Formula, Symmetry, Functional, Remark, Enthalpy of mixing ΔH_mix from the Pmmm end members Cu3AgO4 and Li3AgO4 [meV atom⁻¹]
AgCu2LiO4, Pmm2, hybrid DFT (HSE06), doubtful: it includes the strain energy of another functional's geometry, -69.21